DFT results

Formula	Symmetry	System	Functional	Remark	Formation energy with Fermi level in mid gap [eV]
pyrochlore lutetium stannate	-	Sn_Lu defect, in the growth that favours it most	r2SCAN with HSE06 band edges	-	0.84
Ga2CuAgSe4	I-4	Si_Ga defect, site 2b at 0 0 0.5, in the growth that favours it most	r2SCAN with HSE06 band edges	-	0.42
NbAg3S4	P-43m	Ti_Nb defect, in the growth that favours it most	r2SCAN+rVV10 with HSE06 band edges	further charges may be stable	0.07
indium disilicate	C2/m	O_i defect, in the growth that favours it most	r2SCAN with HSE06 band edges	-	3.25